Calculated properties

Calculations on Cs2OsO2F4 [#12] with SevenNet-l3i5 (machine-learned potential) yield a Hill shear modulus of 7.59 GPa, a Young's modulus (Voigt–Reuss–Hill average) of 19.74 GPa, a maximum zone-centre phonon frequency ω_max of the modelled cell of 894.5 cm⁻¹, a Poisson's ratio (Hill) of 0.301, a longitudinal acoustic velocity (polycrystalline average) of 2.265 km s⁻¹ and a polycrystalline transverse sound velocity of 1.209 km s⁻¹.
Calculations on KTlTe2 [#140] with HISS yield a theoretical VBM–CBM gap of 1.05 eV.